We ran LDA on Ni2PAs (P-6m2) (remark: without LO-TO splitting) and found that its highest phonon wavenumber at q = 0 (without LO–TO splitting) is 326 cm⁻¹.

When ordered Hf0.5Zr0.5Mo2 (F-43m, cubic) is calculated with PBEsol, the electronic density of states near the Fermi level (within about 0.2 eV) is 0.540 states/eV per atom.